HSE06 on r2SCAN geometries gives W substituting for Si at an a-type threading edge dislocation (TED) in SiC (carborundum) (space group #186) (4H crystal, dislocation running along [0001], b = 1/3⟨11-20⟩, plane of glide (1-100), energetically preferred core of those found, line coverage of one defect per 10.1 Å) (remark: not checked against measurements) a most stable charge state (at the core, Fermi level at mid-gap) of 0.00 e, a most stable charge state (in the bulk, Fermi level at mid-gap) of 1 e, a transition level above the bulk valence band (+1/0, at the core) of 1.26 eV, a transition level above the bulk valence band (0/-1, at the core) of 1.63 eV, a transition level above the bulk valence band (+2/+1, in the bulk) of 1.02 eV and a transition level above the bulk valence band (+1/0, in the bulk) of 1.68 eV. HSE06 on r2SCAN geometries predicts that Si-site Nb impurity at the 90-degree Shockley partial dislocation in Si (elemental silicon) (space group #227) (Burgers vector 1/6⟨112⟩, line along ⟨110⟩, glide plane (111), core structure: glide set, with the double-period reconstruction, one defect per 15.4 Å of line) (remark: not checked against measurements) has a most stable charge state (at the core, Fermi level at mid-gap) of 0.00 e, a most stable charge state (in the bulk, Fermi level at mid-gap) of 0.00 e, a transition level above the bulk valence band (+1/0, at the core) of 0.27 eV, a transition level above the bulk valence band (0/-1, at the core) of 0.77 eV, a transition level above the bulk valence band (+1/0, in the bulk) of 0.40 eV and a transition level above the bulk valence band (0/-1, in the bulk) of 0.66 eV. HSE06 on r2SCAN geometries gives Na interstitial at an a-type TED in GaN (gallium(III) nitride) (space group #186) (Burgers vector 1/3⟨11-20⟩, line along [0001], glide plane (1-100), core structure: 5/7 ring, one defect per 10.4 Å of line) (remark: not checked against measurements) a most stable charge state (at the core, Fermi level 51% of the way up the gap) of 1 e, a most stable charge state (in the bulk, Fermi level 51% of the way up the gap) of 1 e, a transition level above the bulk valence band (+1/0, at the core) of 1.89 eV and a transition level above the bulk valence band (0/-1, at the core) of 2.36 eV. HSE06 on r2SCAN geometries gives Ti_Al at a c-type screw threading dislocation in AlN (aluminium nitride) (space group #186) (Burgers vector b = [0001], ξ ∥ [0001], most stable core structure found, defect spacing of 10.0 Å along the dislocation line) (remark: not checked against measurements) a most stable charge state (at the core, Fermi level at mid-gap) of 0.00 e, a most stable charge state (in the bulk, Fermi level at mid-gap) of 1 e, a transition level above the bulk valence band (+1/0, at the core) of 2.71 eV, a transition level above the bulk valence band (0/-1, at the core) of 3.49 eV, a transition level above the bulk valence band (-1/-2, at the core) of 3.77 eV and a transition level above the bulk valence band (+1/0, in the bulk) of 3.54 eV. HSE06 on r2SCAN geometries predicts that an added Ta atom in organosilicate glass (SiCOH), methyl-to-silicon ratio 2:3 (E_F = E_g/2 above the VBM) (remark: not checked against measurements; the glass is a bond-switching model; a higher charge may be more stable) has a most stable charge state of 1 e. HSE06 on r2SCAN geometries gives Ti on In's site at the P core of the 90° Shockley partial in InP (space group F-43m) (Burgers vector 1/6⟨112⟩, line along ⟨110⟩, glide plane (111), core structure: glide set, with the double-period reconstruction, one defect per 16.7 Å of line) (remark: not checked against measurements) a most stable charge state (at the core, Fermi level at mid-gap) of 0.00 e, a most stable charge state (in the bulk, Fermi level at mid-gap) of 0.00 e, a transition level above the bulk valence band (0/-1, at the core) of 0.95 eV and a transition level above the bulk valence band (+1/0, in the bulk) of 0.59 eV. DD-PBE0 on r2SCAN geometries gives an extra La atom in amorphous Nb2O5 (Fermi level at mid-gap) (remark: not checked against measurements; a learned potential made the glass) a most stable charge state of 3 e. r2SCAN+rVV10 on r2SCAN geometries gives one Sr interstitial in phosphorus-doped silica glass with one P per eight Si (E_F = E_g/2 above the VBM) (remark: not checked against measurements; the glass is a bond-switching model) a most stable charge state of 2 e. HSE06 on r2SCAN geometries predicts that interstitial F at the P core of the 30° Shockley partial in AlP (space group F-43m) (Burgers vector 1/6⟨112⟩, line along ⟨110⟩, glide plane (111), core structure: glide set, with its core atoms paired along the line, one defect per 15.5 Å of line) (remark: not checked against measurements) has a most stable charge state (at the core, Fermi level at mid-gap) of -1 e, a most stable charge state (in the bulk, Fermi level at mid-gap) of -1 e and a transition level above the bulk valence band (+1/-1, in the bulk) of 0.67 eV. HSE06 on r2SCAN geometries gives Pt on Ge's site at the 90° Shockley partial in Ge (space group Fd-3m) (Burgers vector 1/6⟨112⟩, line along ⟨110⟩, glide plane (111), core structure: glide set, with the single-period reconstruction, one defect per 16.1 Å of line) (remark: not checked against measurements; an electronic state is unsure) a most stable charge state (at the core, Fermi level at mid-gap) of 0.00 e, a most stable charge state (in the bulk, Fermi level at mid-gap) of 0.00 e, a transition level above the bulk valence band (0/-1, at the core) of 0.43 eV, a transition level above the bulk valence band (+1/0, in the bulk) of 0.08 eV, a transition level above the bulk valence band (0/-1, in the bulk) of 0.47 eV and a transition level above the bulk valence band (-1/-2, in the bulk) of 0.67 eV. HSE06 on r2SCAN geometries predicts that an extra Sn atom in organosilicate glass (SiCOH) with one methyl group to each Si (Fermi level at mid-gap) (remark: not checked against measurements; the glass is a bond-switching model; a higher charge may be more stable; no lower charge was tried) has a most stable charge state of 0.00 e. HSE06 on r2SCAN geometries predicts that Bi on As's site at the Ga core of the Frank partial of vacancy type in GaAs (space group F-43m) (Burgers vector 1/3⟨111⟩, line along ⟨110⟩, fault plane (111), lowest core structure found, one defect per 16.0 Å of line) (remark: not checked against measurements) has a most stable charge state (at the core, Fermi level at mid-gap) of 0.00 e and a most stable charge state (in the bulk, Fermi level at mid-gap) of 0.00 e. DD-PBE0 on r2SCAN geometries predicts that an excess Mg atom in non-crystalline La2O3 (E_F = E_g/2 above the VBM) (remark: not checked against measurements; a learned potential made the glass) has a most stable charge state of 2 e.